We ran one-shot HSE06 on r²SCAN+rVV10 orbitals and geometries on a free-standing (011) film of 8 cation layers cut from polar orthorhombic (Pca21) HfO2 (polar axis c, with 3 × (O replaced by NH) on each face per 37 Å² cell) (remark: not checked against measurements; sensitive to the arrangement of H; the k-mesh can miss a band edge) and found that its electron affinity χ of the positively poled surface, referenced to the bulk conduction band minimum is -0.60 eV and its electron affinity χ of the negatively poled surface, referenced to the bulk conduction band minimum is 0.71 eV.